DFT results

PET-OMAD-S (machine-learned potential) predicts that NbO (space group Pm-3m) ([111] axis strained uniaxially by +1.5%) has an energy relative to the unstrained cell of 1.873 meV/atom and a uniaxial stress, positive in tension of 3.342 GPa.

SevenNet-l3i5 (machine-learned potential) gives UNi4Zn (space group F-43m) (+1.6% biaxial strain in the (001) plane) an energy relative to the unstrained cell of 3.185 meV/atom and a mean in-plane stress, positive in tension of 2.324 GPa.

DFT-r2SCAN predicts that TlCuO2 (space group P6_3/mmc) (+1.5% biaxial strain parallel to (0001)) has an energy relative to the unstrained cell of 2.586 meV/atom and a mean in-plane stress, positive in tension of 1.867 GPa.

DFT-PBEsol gives A15 Zr3Au (space group Pm-3n) (biaxially strained by +3% in the (111) plane, cell otherwise fixed) (remark: doubtful) an energy relative to the unstrained cell of 29.71 meV/atom.

DFT-PBEsol gives CsHgNO3Cl2 (space group P6_3/mmc) (biaxially strained by +1% in the (10-10) plane, cell otherwise fixed) an energy relative to the unstrained cell of 0.021 meV/atom and a mean in-plane stress, positive in tension of 0.279 GPa.

EAM (force field) predicts that FeCoPd4Ni10 (space group C2/m) ([010] axis strained uniaxially by -1%) has an energy relative to the unstrained cell of 0.557 meV/atom and a uniaxial stress, positive in tension of -1.441 GPa.

rigid-ion Morse (force field) gives n = 2 Ruddlesden–Popper Sr3Ti2O7 (+0.75% biaxial strain parallel to (100)) an energy relative to the unstrained cell of 1.002 meV/atom and a mean in-plane stress, positive in tension of 1.619 GPa.

SevenNet-l3i5 (machine-learned potential) gives CoNi3Si8 (space group Cmmm) (+1.5% biaxial strain parallel to (010)) an energy relative to the unstrained cell of 1.809 meV/atom and a mean in-plane stress, positive in tension of 1.516 GPa.